{"formula": "Mg4Se3SnTe2", "sg": "Cm, monoclinic", "xc": "PBEsol", "remark": "doubtful: the cell and its end members may not have kept one structure", "energy of mixing from Mg4SnTe5 and Mg4SnSe5 in the Imm2 structure [meV/atom]": -4.914}